Calculated properties

| Formula | Space group | Case | Functional | Result | experiment |
|---|---|---|---|---|---|
| Sn4HfSe10 | P-3m1 | - | r2SCAN+D3(BJ) | a 3.809 Å; lattice constant c 31.14 Å; density 6.126 g/cm3; average nearest-neighbor distance ⟨d_NN⟩ 2.701 Å; shortest Hf–neighbor distance in the first coordination shell 2.677 Å; longest Hf bond length in the first coordination shell 2.677 Å | - |
| Ti4PdPtNi2Si4 | Pm | - | HSE06 hybrid DFT | mean bond length between the Ti site and its 10 nearest neighbours 2.693 Å | - |
| BiInCdTe | R3m | lattice parameters set to CdInSbTe values | WC | calculated energy gap 0.00 eV | - |
| NbHf3C2Si2 | P3m1 | uniaxial strain ∥ [1-100]: +4.5% | PET-OMat-S (machine-learned potential) | strain energy 18.83 meV per atom; uniaxial normal stress (compression negative) 8.567 GPa | - |
| IrSn2 | Fm-3m | +1.5% biaxial strain in the (110) plane | HSE06 hybrid DFT | calculated energy gap 0.00 eV | unstrained IrSn2 (Fm-3m): band gap 0 eV (a metal, no gap) |
| ZrSnS2Se2 | P3m1 | +2.4% biaxial strain in the (0001) plane, other dimensions held | DFT-LDA | CBM effective mass 0.44 m0 | - |
| Al6MoNb | P4/mmm | - | SevenNet-0 (machine-learned potential) | volume per atom 15.6 Å^3/atom | - |
| C14H24N2NiO15P4 | C2/c | +1% (001) biaxial strain | r2SCAN+rVV10 | a 18.80 Å; lattice parameter b 17.56 Å; lattice constant c 7.140 Å; density 1.927 g/cm3; average nearest-neighbor distance ⟨d_NN⟩ 1.171 Å; shortest N–neighbor distance in the first coordination shell 1.332 Å | - |
| Pt5Ni | P4/mmm | spins alternating (110) planes | HSE06 hybrid DFT | electronic density of states near the Fermi level (within about 0.4 eV) 0.792 states/eV per atom; largest atomic spin magnetic moment 1.327 μB | - |
| Ca3ScNP2 | Immm | - | HSE06 hybrid DFT | calculated energy gap 1.13 eV | - |
| Ru4Pt5Rh | P4/mmm | lattice parameters set to RhPt5Cu4 values | r2SCAN meta-GGA | average nearest-neighbor distance ⟨d_NN⟩ 2.651 Å; mean bond length between the Ru site and its 12 nearest neighbours 2.684 Å | - |
| Ga5AuCo4 | P4/mmm | - | r2SCAN meta-GGA | volume per atom 12.6 Å^3/atom | - |